First-principles data

| Compound | Symmetry | Case | Functional | Remark | Initial-state C 1s binding-energy shift from the perfect crystal (mean over 3 atoms 2.4 Å from the defect's centre) [eV] | Initial-state Si 2p binding-energy shift from the perfect crystal (mean over 3 atoms 2.7 Å from the defect's centre) [eV] | Initial-state Si 2p binding-energy shift from the perfect crystal (mean over 4 atoms 3.2 Å from the defect's centre) [eV] | Initial-state Si 2p binding-energy shift from the perfect crystal (mean over 3 atoms 3.7 Å from the defect's centre) [eV] | Initial-state C 1s binding-energy shift from the perfect crystal (one atom 3.9 Å from the defect's centre) [eV] | Initial-state Si 2p binding-energy shift from the perfect crystal (one atom 4.3 Å from the defect's centre) [eV] |
|---|---|---|---|---|---|---|---|---|---|---|
| 4H-SiC | P63mc, hexagonal | defect pair of Al incorporated on the Si sublattice and P incorporated on the C sublattice, 4H stacking, q = 0, on lattice sites C (4 × Si, d = 1.89 Å) and Si (4 × C, d = 1.88–1.89 Å) | DFT-r2SCAN | such values missed their lab check | -0.68 | 0.00 | -0.11 | -0.14 | 0.14 | 0.26 |